Crystal, Space group, System, Method, Remark, Mean electron mass [electron masses], experiment
LiHfPtGa, "F-43m, no. 216", -, GGA-PBEsol, -, 1.74, -
Ti3Si4C7, "R3m, no. 160", +1.6% equibiaxial strain in (0001), GGA-PBEsol, doubtful, 0.83, -
La2Sc3GaN6, "Pm, no. 6", -, GGA-PBEsol, doubtful: the gap is so narrow that the bands may be inverted, 0.24, -
cubic Pb2ScNbO6, -, -, r²SCAN, -, 0.29, -
Sr2CdBi2, "Cmc2_1, no. 36", -, HSE, -, 0.05, -
C6H14N8NiO2, "P2_1/c, no. 14", at 2 GPa, r2SCAN+rVV10, doubtful, 1.53, -
TiNBr, R-3m, +0.75% biaxial strain in the (0001) plane, rev-vdW-DF2, -, 1.38, -
hexagonal diamond Si, "P6_3/mmc, no. 194", applied [11-20]–[0001] shear of +2.25%, vdW-DF3-opt1, doubtful, 0.27, unstrained Si (phase not stated): electron mass 0.19 m_e (light electrons (smaller of two masses))
C24H16S2, "P2_1/c, no. 14", at 1.5 GPa, DFT-LDA, -, 2.09, -
LiCd2GaTe4, "I-42m, no. 121", -, HSE, -, 0.16, -
anti-La2O3-type Mg3N2, -, -3% equibiaxial strain in (11-20), GGA-PBEsol, -, 0.19, -
CaIn2S4, I422, -, r²SCAN, -, 0.30, -
ordered In0.2Sc0.8N, "I4/m, no. 87", -0.75% equibiaxial strain in (001), r²SCAN, -, 0.51, -
ZnInSiN3, "Cc, no. 9", fixed ZnInGeN3 cell, GGA-PBEsol, -, 0.19, -
Zn4P6N12S, "I-43m, no. 217", uniaxial strain ∥ [111]: -4.5%, r²SCAN, doubtful, 0.82, -
Ge7Si5, "Pm, no. 6", -, MS-PBEl, doubtful, 0.28, -
Nb2O5, "Pmma, no. 51", "(001) in-plane biaxial strain of +2%, no out-of-plane cell relaxation", GGA-PBEsol, -, 0.54, "Nb2O5 (α): electron mass 4 m_e (oxygen-deficient, n-type, Seebeck effect)"
LiYO2, "P4/nmm, no. 129", fixed LiBiO2 cell, rev-vdW-DF2, -, 0.61, -
Sr2CrNbO6, C2/m, spins ferromagnetic, r²SCAN, -, 0.61, -
PbZnSSe, "R3m, no. 160", at 0.5 GPa, rev-vdW-DF2, -, 0.61, -
Si2H2Cl4, "P2_1/c, no. 14", uniaxial strain ∥ [001]: +1.5%, MS-PBEl, doubtful, 2.03, -
CuGaSe2, "Ibam, no. 72", -, rev-vdW-DF2, -, 0.43, -
CuAlTe2, "P4_2/m, no. 84", -, HLE17, -, 0.66, -
CaTiPb2O6, P4mm, "+1.5% biaxial strain in the (001) plane, other dimensions held", r²SCAN, -, 0.35, -
C12H8O2S, "C2/c, no. 15", at 1 GPa, r2SCAN+D3(BJ), -, 3.15, -
Pb2Cd2SSe3, "P3m1, no. 156", -, HSE, -, 0.38, -
Cs2ZnSi, "Cmcm, no. 63", "(001) in-plane biaxial strain of -3%, no out-of-plane cell relaxation", HSE, -, 0.44, -
KO, "Cmce, no. 64", uniaxial strain ∥ [100]: +0.75%, HSE, -, 1.10, -
BaSrTi2O6, Fm-3m, -, GGA-PBEsol, -, 0.55, -
Na4AuI2Cl, P-1, -, r²SCAN, -, 0.37, -
Rb4KNaLi2Te4, I-42m, -, optB86b-vdW, -, 0.24, -
Al4PAsSb2, "Cm, no. 8", "under uniaxial strain of +3% in the [001] direction, other dimensions fixed", r²SCAN, doubtful, 0.34, -